Calculated properties

dissociation of adsorbed SiH₂CH₃ into adsorbed SiHCH₃ and H on the Co/Si-terminated CoSi(100) surface
functional: optB88-vdW//rev-vdW-DF2
remark: the same calculation in rev-vdW-DF2 missed its lab check
energy barrier for the surface reaction from the adsorbed initial state: 0.18 eV

dissociation of adsorbed COH into adsorbed CO and H on Ir(211)
functional: RPBE//rev-vdW-DF2
energy barrier for the surface reaction from the adsorbed initial state: 0.61 eV

the reaction cyclo[C(CCH3)CHCHCHCH]* → cyclo[C(CCH3)CCHCHCH]* + H* on Si-terminated CoSi2(111)
functional: optB88-vdW//rev-vdW-DF2
remark: the same calculation in rev-vdW-DF2 missed its lab check
energy barrier for the surface reaction from the adsorbed initial state: 0.50 eV

reaction RhO(cod)* → Rh(cod)* + O* on Rh(111), cod: 1,5-cyclooctadiene
functional: RPBE//rev-vdW-DF2
energy barrier for the surface reaction from the adsorbed initial state: 0.04 eV